Calculated properties

* Mn3HgS2Se2 [R3m]: LDA mean density of states in a window of roughly ±0.2 eV centred on EF 0.316 states/eV per atom, spin polarization near EF -71.96 %, largest atomic spin magnetic moment 4.687 μB
* W2TiS6 [P-6m2]: MS1 mean density of states in a window of roughly ±0.2 eV centred on EF 0.153 states/eV per atom
* ordered Cd0.8Hg0.2S [R-3m]: PBEsol mean density of states in a window of roughly ±0.2 eV centred on EF 0.262 states/eV per atom
* FeRhPt [I4mm], +3.6% shear strain between [001] and [100]: r2SCAN (remark: not the ground state) mean density of states in a window of roughly ±0.2 eV centred on EF 0.667 states/eV per atom, Fermi velocity averaged over the Fermi surface 5.040 10⁵ m/s, spin polarization near EF -33.50 %, largest atomic spin magnetic moment 3.409 μB
* PdNiCuSb [Pmmm]: HSE06 mean density of states in a window of roughly ±0.2 eV centred on EF 0.401 states/eV per atom, Fermi velocity averaged over the Fermi surface 7.416 10⁵ m/s, shear modulus (VRH average) 42.02 GPa, Young's modulus E in the Hill approximation 115.0 GPa, Poisson's ratio (Hill) 0.369, longitudinal sound speed in the polycrystalline material 4.478 km/s
* HfCrIr6 [P4/mmm]: mTASK mean density of states in a window of roughly ±0.2 eV centred on EF 0.542 states/eV per atom, largest atomic spin magnetic moment 0.024 μB
* Ba2PdCu3Ga4 [P-4m2]: r2SCAN mean density of states in a window of roughly ±0.2 eV centred on EF 0.454 states/eV per atom
* Mg2NbO3 [P-3m1], on the lattice of Mg2VO3: MN15-L mean density of states in a window of roughly ±0.2 eV centred on EF 0.150 states/eV per atom
* Ni3C [P6322]: vdW-DF-cx mean density of states in a window of roughly ±0.2 eV centred on EF 0.667 states/eV per atom
* Ir4MgZnHf2 [I4/mmm]: r2SCAN mean density of states in a window of roughly ±0.2 eV centred on EF 0.149 states/eV per atom
* Sc4AgNi2Cd [R-3m]: HSE06 mean density of states in a window of roughly ±0.2 eV centred on EF 0.558 states/eV per atom
* LaZnGa [Ima2]: LDA mean density of states in a window of roughly ±0.2 eV centred on EF 0.516 states/eV per atom
* B19 VPt [Pmma], at 5 GPa: mBEEF mean density of states in a window of roughly ±0.2 eV centred on EF 0.929 states/eV per atom, Fermi velocity averaged over the Fermi surface 3.357 10⁵ m/s
* ZrTe2 [R-3m]: r2SCAN+D3(BJ) mean density of states in a window of roughly ±0.2 eV centred on EF 0.214 states/eV per atom, Fermi velocity averaged over the Fermi surface 4.303 10⁵ m/s, shear modulus (VRH average) 12.86 GPa, Young's modulus E in the Hill approximation 32.94 GPa, elastic tensor component C11 69.98 GPa, elastic tensor component C12 14.68 GPa
* FeAu8 [I4/mmm]: r2SCAN mean density of states in a window of roughly ±0.2 eV centred on EF 0.525 states/eV per atom, spin polarization near EF -51.41 %, largest atomic spin magnetic moment 3.306 μB
* AgRu [Pm-3m]: HSE06 mean density of states in a window of roughly ±0.2 eV centred on EF 0.778 states/eV per atom, Fermi velocity averaged over the Fermi surface 6.751 10⁵ m/s
* HfPt2Se5Te [P3m1], +0.75% biaxial strain in the (0001) plane: MS-B86bl mean density of states in a window of roughly ±0.2 eV centred on EF 0.125 states/eV per atom
* FeV2TeO5 [Cm]: vdW-DF2 mean density of states in a window of roughly ±0.2 eV centred on EF 0.616 states/eV per atom, spin polarization near EF 14.76 %, largest atomic spin magnetic moment 1.688 μB
* Ta5Mn4Co [P4/mmm]: r2SCAN mean density of states in a window of roughly ±0.2 eV centred on EF 0.279 states/eV per atom, spin polarization near EF 30.93 %, shear modulus (VRH average) 119.6 GPa, Young's modulus E in the Hill approximation 308.8 GPa, elastic tensor component C11 460.8 GPa, elastic tensor component C12 135.8 GPa
* IrNi2Si6 [I4/mmm]: PBEsol mean density of states in a window of roughly ±0.2 eV centred on EF 0.169 states/eV per atom
* Hf3Ru4Al [R-3m]: r2SCAN mean density of states in a window of roughly ±0.2 eV centred on EF 0.396 states/eV per atom, shear modulus (VRH average) 102.7 GPa, Young's modulus E in the Hill approximation 265.2 GPa, elastic tensor component C11 341.4 GPa, elastic tensor component C12 134.9 GPa, elastic tensor component C13 155.6 GPa
* anti-CdI2-type Ta2C, -4.5% biaxial strain in the (10-10) plane: SCAN mean density of states in a window of roughly ±0.2 eV centred on EF 0.209 states/eV per atom
* ZrNi4Sb [F-43m], +2.4% biaxial strain in the (001) plane, other dimensions held: PBEsol mean density of states in a window of roughly ±0.2 eV centred on EF 0.641 states/eV per atom, spin polarization near EF -36.45 %, largest atomic spin magnetic moment 0.266 μB, strain energy per atom 17.34 meV/atom, average in-plane normal stress (+ tensile, − compressive) 8.159 GPa
* RuNiSi [P4/nmm]: rMS-RPBEl mean density of states in a window of roughly ±0.2 eV centred on EF 0.737 states/eV per atom, spin polarization near EF -24.20 %, largest atomic spin magnetic moment 0.985 μB